DFT results

| Compound | Symmetry | Theory | Computed electronic band gap [eV] | lab value |
|---|---|---|---|---|
| ilmenite-type ZnTiO3 | R-3 | HSE06 | 4.86 | band gap = 3.06 eV |
| HgCd3S4 | P-43m | HSE06 | 1.66 | - |